MgO (space group Fm-3m), Al on Mg's site next to N on O's site, charge +1, spin 1/2, about C2v symmetry by HSE06 -> net spin on all the Al atoms -0.01 electrons, net spin on all the Mg atoms 0.06 electrons, net spin on all the N atoms 0.78 electrons, net spin on all the O atoms 0.16 electrons
α-Al2O3 (space group R-3c), Zn_Al-Mg_Al complex, -1 charge state, S = 1/2, symmetry close to C1 by r²SCAN on HSE06 geometries (remark: HSE06, which gave the structure, may spread the hole too far) -> net spin on all the Al atoms -0.01 electrons, net spin on all the Mg atoms 0.00 electrons, net spin on all the O atoms 0.89 electrons, net spin on all the Zn atoms 0.12 electrons